According to LDA on r²SCAN+rVV10 geometries, a free-standing (100) slab of polar orthorhombic (Pca21) HfO2 with 8 cation layers (uncapped clean surfaces, c-axis polar) (remark: not checked against measurements) has a surface energy γ (mean of both faces) of 1.92 J m⁻², an energy above the bulk monoclinic (P21/c) polymorph of 426.1 meV per cation, a parent bulk phase energy with the monoclinic (P21/c) bulk set to zero of 48.6 meV per cation and a magnitude of the vacuum-level offset between the two faces of 0.00 eV. At the optB88-vdW//rev-vdW-DF2 level, the (0001) face of Al3Ni2 in P-3m1 (outer planes as cut: Al/Ni/Al/Ni at depths of 0.0/1.0/1.7/2.4 Å, axes: 4.0 × 4.0 × 4.9 Å) (remark: not checked against measurements) shows a surface energy γ of 1.75 J m⁻². According to PBE0-D3(BJ)//ωB97X-D3(BJ), the gas-phase dissociative ionization e⁻ + GaMeI → GaMe⁺ + I + 2 e⁻ (remark: not checked against measurements) has a thermodynamic threshold energy at 0 K of 9.58 eV. According to r²SCAN, Sb on B's site in BN in F-43m (neutral) has a Sb off-site displacement Δr of 0.29 Å. According to r²SCAN, an O dangling bond (backed by one Si) near the interface of SiO2 on the polar faces of 4H-SiC (3.3 Å into the amorphous SiO2 from interface 1, the Si face, (0001), of 4H-SiC against SiO2, total charge 0, reaction: O-H → bare O + H on a nearby anion) (remark: one path at one site in one model; the products have a lower arrangement; not checked against measurements) has a backward barrier of 0.05 eV and a reaction energy of 2.56 eV. According to HISS, missing O atom near the interface of amorphous Al2O3 with amorphous InGa3Zn2O8 (distance to interface 2 = 5.0 Å, in a-InGa3Zn2O8, neighbors 2 × Ga, 2 × Zn, E_F − E_VBM(a-InGa3Zn2O8) = 0, μ from the O2 molecule) (remark: one site in one model; not checked against measurements) has a formation energy (q = +1) of 1.31 eV and a formation energy (q = 0) of 4.20 eV. According to PBEsol + Boltzmann transport with a constant mean free path, CaNiGeH in P4/nmm (r2SCAN structure) (remark: the same calculation in r2SCAN missed its lab check; so anisotropic that a polycrystal's value can lie far from the mean) has an ordinary R_H at 295 K (H ∥ a, low-field limit, negative if electron-like) of 4.52 ×10⁻¹⁰ m³/C, a low-field ordinary R_H (295 K, H ∥ c) of -0.788 ×10⁻¹⁰ m³/C and an ordinary R_H at 295 K (low-field limit, directional average, negative if electron-like) of 2.75 ×10⁻¹⁰ m³/C. At the r²SCAN level, an In atom (bonded to 6 O; 3.41 Å from the defect) at an O vacancy holding one H (charge -1; as H on metal; the missing O was bonded to 2 In and 1 Ga; nearest metals In at 2.0 Å, In at 2.0 Å, In at 3.4 Å, In at 3.4 Å and In at 3.5 Å) in amorphous ternary oxide containing indium and gallium in a mole ratio of 3 to 1 (remark: not checked against measurements; a learned potential made the glass; metals trap two of the electrons, and in HSE06 such forms are almost never as stable as charge +1; without the cell's charged background, about 0.2 eV higher per unit of positive charge; with the core hole its sign may differ) shows an In 1s binding energy shift in the initial-state approximation, relative to the In mean in the pristine film of -0.11 eV and an initial-state In 1s core-level shift (CLS) from the same atom's binding energy in the pristine structure of -0.25 eV. According to ωB97M-V without VV10//ωB97X-D3(BJ), gaseous GaF (name: gallium monofluoride) (remark: not checked against measurements) has a mean static electronic polarizability ⟨α⟩ of 4.79 Å³. According to GGA-PBEsol, Si in Fd-3m (stretched along [100] with all other stress components relaxed to a constant 4 GPa hydrostatic pressure, stress and strain in excess of their hydrostatic values) (remark: not checked against measurements) has an ideal tensile strength (first maximum of the true stress) of 26.8 GPa and an engineering strain at the peak of the tensile stress–strain curve of 22.5 %. At the HSE06 on r²SCAN geometries level, an O atom (bonded to 3 In and 1 Zn; 3.15 Å from the defect) at an O vacancy (charge 0; the missing O was bonded to 2 In, 1 Ga and 1 Zn; nearest metals Ga at 1.6 Å, In at 1.7 Å, Zn at 2.1 Å, In at 2.5 Å and In at 3.5 Å) in non-crystalline In–Ga–Zn oxide with [In]:[Ga]:[Zn] = 2:3:1 (remark: such values missed their lab check; a learned potential made the glass) shows a ¹⁷O quadrupolar coupling constant C_Q of 2.66 MHz. At the r²SCAN+rVV10 level, an O atom (bonded to C and Al, and to Rh of the surface) of intact adsorbed AlMe2(OiPr) on bare Rh(111) (coverage 1.01 per nm²) (remark: partly dissociated, with a bond stretched by over 18%; at best metastable, as a reacted form is lower) shows a d(O–C) of 1.43 Å, a d(O–Al) of 1.78 Å, an O–Rh(surf) bond length of 2.12 Å and a vertical distance above the highest heavy atom of the adsorbate-free surface of 2.2 Å. At the HSE06 on r²SCAN+rVV10 geometries level, (Ca, O)-codoped rock-salt AlN with 4.17% of the cations replaced by Ca and 4.17% of the anions by O (zero stress, one Al46Ca2N46O2 special quasirandom structure (SQS)) (remark: the same calculation in r2SCAN+rVV10 missed its lab check) shows a total energy difference with respect to the wurtzite phase of 312.0 meV per formula unit. At the HSE06 level, missing O atom near the interface of amorphous Al2O3 with amorphous SiO2 (a-Al2O3 side, 1.2 Å from interface 2, site with 2 Al nearest neighbors) (remark: one site in one model) shows a net spin moment of the cell at charge +2 of 0.00 Bohr magnetons and a shortest Al-Al distance across the vacancy in charge state +2 of 6.29 Å. At the transition-state theory on rev-vdW-DF2//r²SCAN+rVV10 level, the reaction O-H* + Ru(EtCp)2 → O-Ru(EtCp)* + EtCpH (Ru(EtCp)2 = bis(ethylcyclopentadienyl)ruthenium) at a full inhibitor layer of butyltrihydroxysilane (bound by Si(nBu)(OH)3 → SiC4H11O3* + H*; 2.8 per nm²), less one molecule per cell, on methylated amorphous SiO2 (a model of SiOCH), with 2.8 Si-CH3 and 1.4 OH per nm² (1.45 nm² cell, gas at 10 Pa) (remark: not checked against measurements; one patch of a glass that a learned potential made; the slab may have a lower form; with estimated vibrations) shows a common logarithm of the forward reaction rate coefficient (per second, from the adsorbed state) at 250 °C of -13.4. According to r²SCAN+rVV10, zinc blende Al0.75Sc0.25N with In on 12.5% of the cation sites (stress-free, one quasi-random Al30Sc12In6N48 cell) (remark: not checked against measurements) has a total energy difference with respect to the wurtzite phase of 85.2 meV per formula unit. According to B2GP-PLYP-D3(BJ)//ωB97X-D3(BJ), the gas-phase ion-pair formation e⁻ + Cu(NMe2) → Cu⁺ + NMe2⁻ + e⁻ (remark: not checked against measurements) has a thermodynamic threshold energy at 0 K of 9.29 eV. According to rev-vdW-DF2, MoOF4(ads) → MoF4(ads) + O(ads) on the Mo(321) surface (remark: this method missed its lab check; it probably has a faster way to split; no saddle, as the path falls straight to the products) has an activation energy along the proposed path, from the adsorbed reactant of 0.17 eV and an apparent activation energy along the proposed path, relative to the reactant in the gas phase of -4.25 eV. According to PBE0-D3(BJ), the gas-phase reaction TiEt(OMe)3 → Ti(OMe)3 + Et has a reaction enthalpy for bond cleavage at 298 K of 212.2 kJ/mol and a ΔS_rxn at 298 K and 1 bar of 213 J/(mol K). According to RPBE on r²SCAN+rVV10 geometries, a short-circuited SrVO3(001)/HfO2(001)/SrVO3(001) capacitor with a polar Pca2_1 film and VO2-terminated electrodes (8 cation planes thick, cubic perovskite SrVO3 strained to fit the film, abrupt single-domain model, polarization counted from cubic fluorite) (remark: the same calculation in r2SCAN+rVV10 missed its lab check; the electrode is strained by up to 7.2%; an electrode reconstructed; sensitive to spin; includes any change in the interface's bonding) has a change in electron Schottky barrier height on polarization reversal (P away from minus toward the electrode) of -0.58 eV. According to r²SCAN+rVV10, zinc- and tantalum-codoped wurtzite GaN, with 4.17% and 2.08% of cation sites occupied, respectively (zero stress, one Ga45Zn2TaN48 special quasirandom structure (SQS)) has a mean Born effective charge of nitrogen at right angles to the c axis of -2.64 e and a mean Born dynamical charge of N along [0001] or [001] (c axis) of -2.79 e. At the optB88-vdW//rev-vdW-DF2 level, the reaction Ta(NH)Br* → TaNBr* + H* on N-terminated ε-TaN(10-11) (remark: this method puts whole depositions too far uphill) shows a reaction energy with each species adsorbed separately of -0.66 eV. According to PBE0-D3(BJ)/SMD//B3LYP-D4 with no outer waters, the aqueous-phase displacement of H2O from the [Co(H2O)6]²⁺ ion by I⁻ to form [CoI(H2O)5]⁺ (remark: the same calculation in ωB97M-V/SMD missed its lab check; the method's mean absolute error on like measurements is 8.8 log units) has a log10 of the association constant at 25 °C of 3.8. At the HSE06 level, the O2 interstitial in melt-quenched amorphous InGaZnO4 (quench rate: 3 K/ps) (at a site beside a void where it rests at charge 0 as a triplet O2 molecule, with O bonded to Zn at 2.25 Å, and O bonded to In at 2.52 Å) (remark: a learned potential made the glass; not checked against measurements, and a related check on crystals missed; one site in one model) shows a transition level ε(0/−2) measured down from the CBM of 0.72 eV, a transition level ε(0/−1) measured down from the CBM of 0.98 eV and a transition level ε(−1/−2) measured down from the CBM of 0.45 eV.